Formula  Symmetry  Functional  Volume [Å³/atom]
orthorhombic KCN  No. 59  PET-OMat-S (machine-learned potential)  24